Computed values

At the r²SCAN level, a (0001)-oriented D019 GaTi3 surface (film thickness 11.5 Å) shows a mean nearest-neighbour distance of 2.779 Å, a vertical distance between the film's topmost and bottommost nuclei of 9.175 Å and a minimum interatomic distance of 2.766 Å.
At the GGA-PBEsol level, a (11-20)-oriented 6R-CaSi2 surface in R-3m, No. 166 (film thickness 3.8 Å) shows a mean nearest-neighbour distance of 2.500 Å, a vertical distance between the film's topmost and bottommost nuclei of 2.114 Å and a minimum interatomic distance of 2.275 Å.
At the r²SCAN level, the (100) surface of HfZr5Au2Ag in Fmm2 (6.9 Å film) shows a mean nearest-neighbour distance of 2.857 Å, a vertical distance between the film's topmost and bottommost nuclei of 4.761 Å and a minimum interatomic distance of 2.738 Å.
At the GGA-PBE level, the (100) surface of CaPd2Ge2 in I4/mmm (6.5 Å film) shows a mean nearest-neighbour distance of 2.606 Å, a vertical distance between the film's topmost and bottommost nuclei of 4.625 Å and a minimum interatomic distance of 2.443 Å.
At the GGA-PBEsol level, a (100)-oriented MoWSi4 surface in C2/m, No. 12 (film thickness 12.1 Å) shows a mean nearest-neighbour distance of 2.561 Å, a vertical distance between the film's topmost and bottommost nuclei of 10.21 Å and a minimum interatomic distance of 2.509 Å.
According to GGA-PBEsol, a (0001)-cut slab of Co3Ta (thickness ~10 Å, Ag replacing the outermost Co atoms) has a mean nearest-neighbour distance of 2.449 Å, a thickness d from the bottommost to the topmost atom of 9.896 Å and a nearest-neighbour separation between a substitutional atom and the host film of 2.802 Å.
According to GGA-PBE, a (10-10)-oriented ZrSiC2 surface in P63mc, No. 186 (film thickness 14.6 Å) (remark: doubtful: the cells may differ in a second way, such as a distortion that only some of them made, so their differences needn't come from the stated change) has a mean nearest-neighbour distance of 1.945 Å, a vertical distance between the film's topmost and bottommost nuclei of 12.89 Å and a minimum interatomic distance of 1.780 Å.
According to GGA-PBE, the (110) surface of SnSeS in Imma (8.1 Å film) has a mean nearest-neighbour distance of 2.586 Å, a vertical distance between the film's topmost and bottommost nuclei of 6.102 Å and a minimum interatomic distance of 2.502 Å.
According to GGA-PBEsol, a (10-10)-oriented Al3NbTi2 surface in P-3m1, No. 164 (film thickness 7.8 Å) has a mean nearest-neighbour distance of 2.654 Å, a vertical distance between the film's topmost and bottommost nuclei of 6.662 Å and a minimum interatomic distance of 2.609 Å.
At the r²SCAN level, a (110)-oriented Sn4Pt surface in Ccce, No. 68 (film thickness 8.4 Å) shows a mean nearest-neighbour distance of 2.700 Å, a vertical distance between the film's topmost and bottommost nuclei of 7.378 Å and a minimum interatomic distance of 2.670 Å.
At the GGA-PBEsol level, a (110)-cut slab of InMg (slab thickness ca. 9 Å, Miller indices {100} in the underlying cubic lattice, Ag substitution at the outermost In positions) shows a mean nearest-neighbour distance of 2.916 Å, a thickness d from the bottommost to the topmost atom of 6.600 Å and a nearest-neighbour separation between a substitutional atom and the host film of 2.852 Å.
At the PBE+D3(BJ) level, an ultrathin sheet of PtTaAs2Br2 in Pm, No. 6 (2L) shows a mean nearest-neighbour distance of 2.590 Å, a thickness d from the bottommost to the topmost atom of 11.24 Å and a mean spacing of neighbouring layers of 6.877 Å.
According to GGA-PBEsol, a (001)-oriented NiCoSi2 surface in P21, No. 4 (film thickness 4.4 Å) has a mean nearest-neighbour distance of 2.265 Å, a vertical distance between the film's topmost and bottommost nuclei of 2.804 Å and a minimum interatomic distance of 2.245 Å.
At the GGA-PBE level, the (001) surface of Fe4B3 in C2/c (11.2 Å film) shows a mean nearest-neighbour distance of 1.944 Å, a vertical distance between the film's topmost and bottommost nuclei of 10.17 Å and a minimum interatomic distance of 1.802 Å.
At the GGA-PBEsol level, a (010)-oriented FeB-type LaSi surface in Pnma, No. 62 (film thickness 4.0 Å) shows a mean nearest-neighbour distance of 2.674 Å, a vertical distance between the film's topmost and bottommost nuclei of 2.130 Å and a minimum interatomic distance of 2.362 Å.
According to GGA-PBEsol, the (100) surface of NiCu5 in C2/m (6.1 Å film) has a mean nearest-neighbour distance of 2.479 Å, a vertical distance between the film's topmost and bottommost nuclei of 4.058 Å and a minimum interatomic distance of 2.472 Å.
According to GGA-PBE, a (010)-oriented Sc2LuN3 surface in Immm, No. 71 (film thickness 9.2 Å) has a mean nearest-neighbour distance of 2.228 Å, a vertical distance between the film's topmost and bottommost nuclei of 6.913 Å and a minimum interatomic distance of 2.209 Å.
According to DFT-LDA, the (11-20) surface of In3P2As in P3m1 (6.2 Å film) has a mean nearest-neighbour distance of 2.525 Å, a vertical distance between the film's topmost and bottommost nuclei of 4.805 Å and a minimum interatomic distance of 2.491 Å.
At the GGA-PBEsol level, a (100)-cut slab of NiSi (thickness ~10 Å, Ge replacing the outermost Si atoms) shows a mean nearest-neighbour distance of 2.288 Å, a thickness d from the bottommost to the topmost atom of 9.608 Å and a nearest-neighbour separation between a substitutional atom and the host film of 2.390 Å.
According to r2SCAN+D3(BJ), an ultrathin sheet of PtTiSe3Te in Pm, No. 6 (layer number N = 1) has a mean nearest-neighbour distance of 2.506 Å, a thickness d from the bottommost to the topmost atom of 3.333 Å, a length of lattice vector a of 3.659 Å and a lattice parameter b of 6.115 Å.
At the GGA-PBEsol level, a (110)-oriented TiSi surface in Fm-3m, No. 225 (film thickness 7.1 Å) shows a mean nearest-neighbour distance of 2.490 Å, a vertical distance between the film's topmost and bottommost nuclei of 5.838 Å and a minimum interatomic distance of 2.442 Å.
At the PBE+D3(BJ) level, an ultrathin sheet of CdCl2-type MgCl2 (layer number N = 1) shows a mean nearest-neighbour distance of 2.505 Å, a thickness d from the bottommost to the topmost atom of 2.766 Å and a length of lattice vector a of 3.617 Å.
At the GGA-PBEsol level, a (10-10)-oriented TaN surface in P-62m, No. 189 (film thickness 12.0 Å) shows a mean nearest-neighbour distance of 2.076 Å, a vertical distance between the film's topmost and bottommost nuclei of 10.13 Å and a minimum interatomic distance of 2.039 Å.
According to rev-vdW-DF2, an ultrathin sheet of BAs in P63/mmc, No. 194 (4L) has a mean nearest-neighbour distance of 1.956 Å, a thickness d from the bottommost to the topmost atom of 10.98 Å and a mean spacing of neighbouring layers of 3.656 Å.
At the GGA-PBEsol level, the (100) surface of K5Sr2As3 in I4/mmm (5.4 Å film) shows a mean nearest-neighbour distance of 3.184 Å, a vertical distance between the film's topmost and bottommost nuclei of 8.538 Å and a minimum interatomic distance of 3.035 Å.
At the r²SCAN level, a (10-10)-oriented LiAgCl2 surface in R-3m, No. 166 (film thickness 5.4 Å) shows a mean nearest-neighbour distance of 2.434 Å, a vertical distance between the film's topmost and bottommost nuclei of 4.785 Å and a minimum interatomic distance of 2.286 Å.
At the PBE+D3(BJ) level, an ultrathin sheet of TiHfN2Cl2 in P21/m, No. 11 (layer number N = 1) shows a mean nearest-neighbour distance of 2.192 Å, a thickness d from the bottommost to the topmost atom of 5.720 Å, a length of lattice vector a of 3.379 Å and a lattice parameter b of 8.038 Å.
At the GGA-PBEsol level, the (10-10) surface of Ta2NbN3 in P-62m (4.5 Å film) shows a mean nearest-neighbour distance of 2.003 Å, a vertical distance between the film's topmost and bottommost nuclei of 3.415 Å and a minimum interatomic distance of 1.992 Å.
At the GGA-PBEsol level, the (10-10) surface of CuZn in R-3m (4.5 Å film) shows a mean nearest-neighbour distance of 2.444 Å, a vertical distance between the film's topmost and bottommost nuclei of 4.185 Å and a minimum interatomic distance of 2.435 Å.
At the GGA-PBE level, the (110) surface of ZnTe in F-43m (10.9 Å film) shows a mean nearest-neighbour distance of 2.630 Å, a vertical distance between the film's topmost and bottommost nuclei of 9.095 Å and a minimum interatomic distance of 2.606 Å.
According to DFT-LDA, a (110)-oriented CdTe surface (film thickness 11.3 Å) has a mean nearest-neighbour distance of 2.749 Å, a vertical distance between the film's topmost and bottommost nuclei of 9.516 Å and a minimum interatomic distance of 2.729 Å.
According to GGA-PBEsol, the (100) surface of Ta2AsP in Imm2 (5.0 Å film) has a mean nearest-neighbour distance of 2.477 Å, a vertical distance between the film's topmost and bottommost nuclei of 3.733 Å and a minimum interatomic distance of 2.351 Å.